DFT results

compound & case & method & remark & core-level C 1s binding energy (from the vacuum level of the adsorbate-free surface, calibrated to one measured line) [eV] \\
\hline
dried amorphous SiO2, with strained, exposed Si and 1.4 free OH per nm² & C atom (in C4H10N; bonded to 3 H and C; one of 2 alike) of reacted SiH2(NEt2)2 (split into C4H12NSi (on O) and C4H10N (on Si)), coverage 0.69 per nm² & r²SCAN ΔSCF on r²SCAN+rVV10 geometries & its lab check passed, but had no case like this; one small patch, and a learned potential made the glass; the surface is metastable, as it has a lower form; other products may be lower & 290.22 \\